Computed values

Formula & Space group & Case & experiment & Method & Remark & Result \\
\hline
Y$_3$VO$_6$ (yttrium vanadium oxide) & R$\bar{3}$, rhombohedral & - & - & r2SCAN+U & the magnetic order is undecided & maximum on-site magnetic moment 1.59 μB; spontaneous magnetization 0.17 T; magnetic energy difference ΔE = E$_{other}$ − E$_{FM}$ (lowest-energy other order) 0.0 meV per magnetic atom \\
YAP (AlO$_3$Y) & - & - & - & r2SCAN+U, at the ground state's structure & - & estimated depth of the Ce³⁺ 5d level below the conduction band edge 0.66 eV \\
cubic BaO$_3$Sn & Pm$\bar{3}$m, cubic & against: InP & band gap 3.1 eV (perovskite) & G0W0 from r2SCAN & - & computed G₀W₀ quasiparticle band gap 2.97 eV \\
SrPd$_3$Cu$_2$ intermetallic & P6/mmm, hexagonal & - & - & r2SCAN meta-GGA & - & density 8.48 g/cm3; formation energy ΔE$_{cp}$ relative to the most competing phases 2 meV per atom; cohesive energy of the solid 4.04 eV/atom; N(E$_F$) 0.36 per eV per atom \\
HgInSbTe & R3m, rhombohedral & - & - & r2SCAN+rVV10 & - & mean atomic volume 34.8 Å^3/atom \\
K2NiAs2 & Cmcm & - & - & HSE06 hybrid DFT & - & computed band gap 1.40 eV \\
La4YTe7 & C2/m & - & - & r2SCAN+rVV10 & - & mean atomic volume 35.5 Å^3/atom \\
DyMnSi (dysprosium manganese silicide) & Pnma, orthorhombic & - & - & r2SCAN meta-GGA & - & density 7.16 g/cm3; formation energy ΔE$_{cp}$ relative to the most competing phases 7 meV per atom; N(E$_F$) 0.73 per eV per atom \\
FeNi$_4$ intermetallic & I4/m, tetragonal & (121)-oriented surface & - & r2SCAN meta-GGA & on (121), O next to Fe, H to Fe and Ni & r2SCAN H$_2$O* dissociation barrier 0.82 eV; r²SCAN barrier height E$_b$ for dissociative chemisorption of gaseous H$_2$O 0.28 eV; TS energy for H$_2$O bond scission calculated with the r2SCAN meta-GGA 0.278 eV \\
La2SiO4(CN2) & P21/c & - & - & r2SCAN meta-GGA & - & bulk modulus 95 GPa \\
CdGa$_{24}$N$_{24}$O$_{24}$Zn$_{23}$ & Cm, monoclinic & - & - & r2SCAN meta-GGA & - & ΔE$_f$ -1.06 eV/atom \\
AgZnGaS$_3$ (silver zinc gallium sulfide) & Cm, monoclinic & (010)-oriented surface & - & HSE06, as a correction to r2SCAN+rVV10 & - & HSE06-calculated ionization energy (IE) 6.08 eV; HSE06 electron affinity of the most stable surface 4.05 eV \\
Sr2InGe3 & P3m1 & - & - & r2SCAN meta-GGA & - & density 5.17 g/cm3; formation energy ΔE$_{cp}$ relative to the most competing phases 67 meV per atom; cohesive energy of the solid 3.46 eV/atom; N(E$_F$) 0.38 per eV per atom \\
Mg$_2$PtCu$_3$ intermetallic & R$\bar{3}$m, rhombohedral & - & - & r2SCAN meta-GGA & - & bulk modulus 124 GPa \\
Cu$_{16}$Ge$_7$S$_{32}$SiZn$_8$(212) & P$\bar{4}$2m, tetragonal & - & - & r2SCAN meta-GGA & may be polar & surface energy 0.62 J/m² \\
LuBi$_3$O$_6$ (lutetium bismuth oxide) & R$\bar{3}$, rhombohedral & - & - & HSE06 hybrid DFT & - & computed direct band gap 3.58 eV; computed band gap with SOC 3.17 eV \\
Ge$_3$Se$_2$Te(11$\bar{2}$0) & P3m1, trigonal & - & - & HSE06, as a correction to r2SCAN+rVV10 & a learned potential puts a cut that couldn't be used 0.07 J/m² lower & ionization energy of the lowest-energy surface (HSE06) 4.73 eV; HSE06 electron affinity 4.07 eV \\
LiSnCl3 & R-3 & - & - & r2SCAN+rVV10 & - & ΔE$_f$ -1.51 eV/atom \\
HfTi2N3 & Immm & - & - & DFT (PBEsol) & - & computed band gap 0.00 eV \\
Ca$_2$Rh$_3$Si$_5$ (calcium rhodium silicide) & C2/c, monoclinic & (20$\bar{1}$)-oriented surface & - & r2SCAN meta-GGA & - & surface energy 1.26 J/m² \\
NbRh$_3$ intermetallic & Pm$\bar{3}$m, cubic & - & - & r2SCAN meta-GGA & - & total magnetic moment per atom 0.00 Bohr magnetons per atom \\
Mg$_2$HgS$_3$ (magnesium mercury sulfide) & Fdd2, orthorhombic & - & - & a calculation of effective masses (r2SCAN on HSE06's structure, without spin-orbit coupling) & - & energy of the lowest opposite-spin conduction state above the conduction band minimum 0.00 eV; energy of the next band above the CBM at the same k-point, relative to the CBM 1.12 eV; minimum energy spacing between the highest and second-highest valence bands near the band edge 0.00 eV; minimum eigenvalue of the hole effective-mass tensor 0.84 mₑ; maximum eigenvalue of the hole effective-mass tensor 7.86 mₑ; depth of the highest opposite-spin valence state below the valence band maximum 0.00 eV \\
Gd4SiI5 & C2/m & - & - & r2SCAN meta-GGA & - & computed band gap 0.00 eV \\
Mg7TeBr12 & R-3 & - & - & r2SCAN+rVV10 & - & density 3.89 g/cm3; formation energy ΔE$_{cp}$ relative to the most competing phases 56 meV per atom; cohesive energy of the solid 3.24 eV/atom \\
Ti$_2$Mn$_4$Al$_3$ intermetallic & I4/mmm, tetragonal & - & - & r2SCAN meta-GGA & - & density 4.97 g/cm3; formation energy ΔE$_{cp}$ relative to the most competing phases 79 meV per atom; cohesive energy of the solid 3.93 eV/atom; N(E$_F$) 0.51 per eV per atom \\
Ti$_{12}$Ga$_3$Ge (titanium gallium germanide) & P$\bar{6}$m2, hexagonal & - & - & r2SCAN meta-GGA & - & mean atomic volume 16.1 Å^3/atom \\
CoCN2 & P63/mmc & - & - & r2SCAN meta-GGA & - & density 4.04 g/cm3; formation energy ΔE$_{cp}$ relative to the most competing phases 109 meV per atom; cohesive energy of the solid 5.38 eV/atom \\
BCaO$_4$Y & Pnma, orthorhombic & - & - & r2SCAN meta-GGA & - & density 3.77 g/cm3; formation energy ΔE$_{cp}$ relative to the most competing phases -8 meV per atom; cohesive energy of the solid 6.78 eV/atom \\
ZnInAlSe$_4$ (zinc indium aluminum selenide) & I$\bar{4}$, tetragonal & - & - & r2SCAN meta-GGA & - & bulk modulus 39 GPa \\
Ca2SiO4 & Pbam & face: (0 1 0) & - & a search for surface states (r2SCAN) & a learned potential puts a cut that couldn't be used 0.79 J/m² lower; the crystal distorts in a learned potential & computed total extent of surface states into the band gap 0.89 eV; computed intrusion of filled surface bands into the bulk gap 0.41 eV; computed extent of unoccupied surface states into the band gap 0.48 eV \\
triclinic Hg7Cd8ReTe8S8 & #1 & - & - & r2SCAN+rVV10 & - & total magnetic moment per atom 0.09 Bohr magnetons per atom \\
Ti2CuSb3 & P-4m2 & (110) surface & - & r2SCAN meta-GGA & - & electron work function 4.67 eV \\